First-principles data

Task: estimate the r2SCAN result for Rh3Bi2 [R-3m].
Answer: modulus of elasticity in shear 49 GPa and modulus of elasticity in tension 131 GPa

Task: estimate the r2SCAN result for the (10-14) Zr3B4N surface [R-3m].
Answer: surface energy γ 3.03 J/m^2

Task: estimate the r2SCAN+rVV10 result for the (201) surface of BPH6 [Pmn21].
Answer: surface energy γ 0.22 J/m^2

Q: What does r2SCAN give for LaInW2O8 [I-4]?
A: The heat of formation is -2.50 eV/atom.

Q: What does r2SCAN give for ScRhO3 [R-3]?
A: The electronic part of the relative permittivity at the r²SCAN level is 6.49.

Task: estimate the r2SCAN+U result for YFeO3 [R3c].
Answer: modulus of elasticity in shear 73 GPa and modulus of elasticity in tension 188 GPa

Task: estimate the r2SCAN with the gap of G0W0 from r2SCAN, with independent particles result for La3BiPd4O10 [Pm] (gap: G0W0, wavelength: 193, period: 100, width: 30, height: 150).
Answer: index of refraction of the film at 193 nm 2.40 and Im(ñ) of the film at 193 nm 1.24

Task: estimate the r2SCAN result for FeNi6Cu [Fm-3m].
Answer: net spin moment 0.85 Bohr magnetons per atom

Task: estimate the r2SCAN result for Sr2AgO3 [Immm].
Answer: resistivity ρ at 300 K 37.2 μΩ·cm

Task: estimate the r2SCAN result for Ho3Sc2Al4 [P63/mcm].
Answer: second-largest principal plasma energy ħω_p as a fraction of the largest 0.57, solar absorptance of a flat surface 41 %, visible light transmittance of a film 10 nm thick 34 %, −Re(ε)/Im(ε) at a wavelength of 633 nm 0.41, optical reflectivity at a wavelength of 633 nm 58 % and reflectance difference between polarizations at 633 nm 6 points

Task: estimate the r2SCAN with the gap of HSE06, with independent particles result for HfGeCl6 [R3].
Answer: Im(ñ) of the film at 193 nm 0.86 and index of refraction of the film at 193 nm 1.99

Task: estimate the Boltzmann equation in r2SCAN result for Cu3Au3Ta2Te8 [R3m] (temperature: 300).
Answer: Tr(κL)/3 at 300 K from DFT (r2SCAN) and the Boltzmann transport equation 1.84 W m-1 K-1, lattice contribution to the thermal conductivity along the least conducting axis at 300 K, calculated by solving the BTE with the r²SCAN functional 1.83 W m-1 K-1, r2SCAN Boltzmann-transport lattice thermal conductivity anisotropy (highest/lowest direction) at 300 K 1.00, average phonon linewidth-to-frequency ratio at 300 K from the Boltzmann transport equation with r2SCAN 2.77 % and ratio of coherence conductivity κc to total lattice thermal conductivity κL at 300 K (BTE with the r2SCAN functional) 2.80 %

Q: What does r2SCAN give for the (001) PbGdFeTiO6 surface [P21]?
A: The surface energy γ is 0.66 J/m^2.

Q: What does Boltzmann equation in the hybrid HSE06 give for BeGe4O9 [P21/m] (temperature: 300)?
A: The average lattice thermal conductivity at 300 K from the Boltzmann transport equation (HSE06) is 26.50 W m-1 K-1, the κL along the lowest-κL direction (HSE06, 300 K) is 14.7 W m-1 K-1, the ratio of κL along the most conductive direction to that along the least conductive at 300 K (Boltzmann transport, HSE06) is 2.86, the average fractional linewidth Γ/ω at T = 300 K from the HSE06 phonon BTE is 0.88 % and the wave-like tunneling fraction of κL at 300 K from the Boltzmann transport equation with HSE06 is 2.36 %.

Task: estimate the r2SCAN+rVV10 result for the (111) RbAgHgTe2 surface [Pnma].
Answer: surface energy γ 0.37 J/m^2

Task: estimate the r2SCAN+rVV10 result for RuSiSe [P21/c].
Answer: heat of formation -0.43 eV/atom

Task: estimate the Boltzmann equation in r2SCAN, with P's mass set to 14 result for c-BP (temperature: 300, grain: 20, mass of: P, mass: 14.0).
Answer: direction-averaged κL (20 nm grains, 300 K, r²SCAN phonon BTE, one element's mass changed) 45.36 W m-1 K-1

Task: estimate the r2SCAN result for Mg3TiNi8Ga3Ge [Pm-3m].
Answer: volume per atom 12.5 Å3/atom

Task: estimate the r2SCAN+rVV10 result for AgMg2ScSe4 [Cmmm].
Answer: heat of formation -1.35 eV/atom

Q: What does HSE06 give for Mg4SbBr5 [I41/amd]?
A: The calculated energy band gap is 2.38 eV.

Task: estimate the r2SCANh result for NiVO3 [P-1].
Answer: largest atom-resolved magnetic moment 1.64 μB, saturation magnetic polarisation Js 0.00 T and energy by which FM order is favored over the best competing order -38 meV per magnetic atom

Q: What does r2SCAN give for Hf4Ti2RhIr5Bi2Sb4 [P-4m2]?
A: The bulk modulus is 159 GPa.

Task: estimate the r2SCAN+rVV10 result for KSnSb [R-3m].
Answer: heat of formation -0.43 eV/atom

Task: estimate the r2SCAN result for Ag2ScIrO4 [P-31m] (temperature: 300, grain: 50).
Answer: c-axis lattice thermal conductivity at 300 K from the Boltzmann transport equation with r2SCAN 9.16 W m-1 K-1 and fraction of bulk lattice thermal conductivity retained at a grain size of 50 nm at 300 K (r2SCAN) 54 %